DFT results

We ran linear response in r2SCAN on Ti2Nb7Ag3Cd4 (space group P4/mmm) (spin-orbit: if heavy) and found that its electron-phonon mass enhancement parameter λ is 1.12. We ran phonons at Γ and the response to a field (r2SCAN+rVV10) on Ag₂AuTaTe₄ (space group P4̄2m, no. 111) (temperature: 600, bands: hse06, carriers: holes, doping: 19) and found that its ε_static as supplied to AMSET is 8.1 and its effective polar-mode energy Epo is 12 meV. When FeCo₃Ni₄ (space group I4/mmm, no. 139) is calculated with r²SCAN, the maximum atomic magnetic moment μ_max is 3.06 Bohr magnetons, the net magnetization is 1.53 T, the modulus of the electron spin polarization P(EF) is 43 % and the E(lowest non-FM order) − E(FM) is 125 meV per magnetic atom. We ran the Bethe-Salpeter equation (on r2SCAN's bands) on RhTa₅O₁₀F₈ (space group P1̄, no. 2) and found that its lowest singlet exciton binding energy from the Bethe–Salpeter equation is 3.379 eV, its E(S1) − E(T1) is 616.6 meV and its offset above S1 of the lowest singlet exciton that is not optically dark is 2828 meV. When Bi2SeS2 (space group R3m) is calculated with r2SCAN+rVV10, the cell volume per atom is 27.1 Å3/atom. We ran the spin-polarised Bethe-Salpeter equation (on G0W0's levels from HSE06) on MgNiO2 (space group P4/mmm) and found that its BSE energy of the first d-d exciton is 1.17 eV. We ran r2SCAN, for the best-conducting or the mean polarisation on Zr₂CN (space group P6₃/mmc, no. 194) (remark: above a zero of ε1 at 1.79 eV that is too damped to count) and found that its energy of the first plasmon for the polarisation of highest conductivity or averaged over polarisations is 14.37 eV. We ran r2SCAN+rVV10 on Ge₃Te₄ (space group R3̄m, no. 166) and found that its cell volume per atom is 27.2 Å3/atom. When MnTiVO4 (space group P4122) is calculated with r2SCAN+U, the density is 4.57 g/cm³ and the energy relative to competing phases is -12 meV atom⁻¹. We ran r2SCAN, harmonic on NbGe (space group Pnma, no. 62) and found that its lowest zone-centre optical mode frequency calculated with r2SCAN (negative if imaginary) is 91 cm-1, its r2SCAN maximum zone-center phonon frequency without the nonanalytic correction is 271 cm-1, its min. cell-doubling phonon freq. (r2SCAN, imaginary as negative) is 57 cm-1, its largest imaginary phonon frequency (r2SCAN, given as negative, 0 if none) is 0 cm-1, its highest frequency in the r²SCAN phonon dispersion is 271 cm-1 and its phonon DOS centroid (r2SCAN) is 159 cm-1. We ran r2SCAN+rVV10 on Na₂BeSe₂ (space group Ibam, no. 72) and found that its modulus of rigidity is 19 GPa and its tensile modulus is 48 GPa. When LiAlGe2Si5As2 (space group P3m1) is calculated with r²SCAN, the modulus of rigidity is 39 GPa and the tensile modulus is 97 GPa. We ran r²SCAN on Mn₂AlHf₂N₅ (space group R3m, no. 160) and found that its modulus of rigidity is 92 GPa and its tensile modulus is 238 GPa. When CdGa₂SnP₄ (space group P4̄2m, no. 111) is calculated with r2SCAN+rVV10, the magnetic moment is 0.00 μB/atom. We ran optB86b-vdW on LiBi₂ (space group I4/mmm, no. 139) and found that its cell volume per atom is 25.7 Å3/atom. We ran GGA-PBEsol on Y₉CdTaMo₅O₃₂ (space group P2, no. 3) and found that its formation energy from the elements is -2.89 eV atom⁻¹. When AlTiN2 (space group R-3m) is calculated with r2SCAN+rVV10, the magnetic moment is 0.00 μB/atom. When Hf3As2Se9 (space group P31m) is calculated with r2SCAN+D4, the calculated minimum direct band gap is 0.77 eV. We ran r²SCAN on MgGeP2 (space group I-42d) and found that its density is 2.99 g/cm³, its energy relative to competing phases is 5 meV atom⁻¹ and its cohesive energy per atom is 3.50 eV atom⁻¹. In experiments on MgGeP2 (sphalerite, F-43m), the density is 2.92 g/cm³ (298 K, X-ray). When BC2P (space group I-42d) is calculated with r²SCAN, the magnetic moment is 0.00 μB/atom. We ran Boltzmann transport at a constant relaxation time (r2SCAN's bands fitted to HSE06's, with spin-orbit coupling) on palladium diphosphide (space group Pa3̄, no. 205) (temperature: 600, bands: hse06) and found that its intrinsic (undoped) thermoelectric power at 600 K is 147 μV/K. When (OF2)(CF4) (space group Cm) is calculated with HSE06, the calculated band-gap energy is 6.17 eV. When Ba₄Sr₄PbFe₄Hf₂O₁₆Br₆ (space group P4̄m2, no. 115) (carriers: holes) is calculated with HSE06 with spin-orbit coupling where it matters, at 300 K (remark: without spin-orbit coupling), the HSE06 hole DOS mass is 0.61 m₀. When Pt3TiO8 (space group R-3m) is calculated with optB86b-vdW, the formation energy from the elements is -1.14 eV atom⁻¹.